- trirutile nickel tantalate: r2SCAN lattice parameter a 4.728 angstrom, cell parameter along the c axis 9.084 angstrom, ρ 8.450 g/cc, ⟨d_NN⟩ 1.987 angstrom, mean interatomic distance between oxygen and its 3 nearest neighbouring atoms 2.015 angstrom [experiment: a = 4.71, c = 9.12 Å (tetragonal, FeTa2O6 type)]
- SrMgO2 (No. 152): r2SCAN lattice parameter a 5.693 angstrom, cell parameter along the c axis 6.540 angstrom, ρ 3.906 g/cc, ⟨d_NN⟩ 2.070 angstrom, mean interatomic distance between magnesium and its 4 nearest neighbouring atoms 1.951 angstrom
- Cs2AuAs (No. 63): r2SCAN lattice parameter a 11.14 angstrom, lattice parameter b 7.818 angstrom, cell parameter along the c axis 6.797 angstrom, ρ 6.035 g/cc, ⟨d_NN⟩ 3.099 angstrom, shortest As–neighbor distance in the first coordination shell 2.502 angstrom
- SrMg2AuAg (No. 42): r2SCAN lattice parameter a 6.237 angstrom, lattice parameter b 6.246 angstrom, cell parameter along the c axis 12.45 angstrom, ρ 6.040 g/cc, ⟨d_NN⟩ 2.897 angstrom, mean interatomic distance between strontium and its 16 nearest neighbouring atoms 3.618 angstrom